HSE06 ΔSCF on r²SCAN+rVV10 geometries run on amorphous SiO2 with 4.1 OH per nm², surface O atom (bonded to Si, and to W of the adsorbate; accepting an H bond from O; 0.6 Å below the adsorbate-free surface's top heavy atom) beside the adsorbed product of the step O-H* + O-W(NtBu)2(NMe2)* → (O)2W(NtBu)2* + HNMe2 (earlier: W(NtBu)2(NMe2)2 binds at O-H and loses NMe2 as HNMe2), coverage 0.69 per nm² (remark: its lab check passed, but had no case like this; one small patch, and a learned potential made the glass; the surface is metastable, as it has a lower form; the product may have lower forms) finished: core-level O 1s binding energy (from the vacuum level of the adsorbate-free surface, calibrated to one measured line) = 537.50 eV, core-level O 1s binding-energy shift (relative to the substrate's own line) = -0.67 eV